First-principles data

According to rev-vdW-DF2, O2* → 2 O* on Ru(10-15) (remark: it probably has a faster way to split) has a length of the breaking O-O bond at the TS of 1.51 angstrom, a TS imaginary mode frequency with a frozen slab (absolute value) of 331 cm^-1, a net Bader charge of the adsorbate at the transition state of -0.84 e and a ZPE correction to Ea,fwd of -0.02 eV.
According to rev-vdW-DF2, O2* → 2 O* on Ir(111) has a length of the breaking O-O bond at the TS of 1.68 angstrom, a TS imaginary mode frequency with a frozen slab (absolute value) of 401 cm^-1, a net Bader charge of the adsorbate at the transition state of -0.84 e and a ZPE correction to Ea,fwd of -0.03 eV.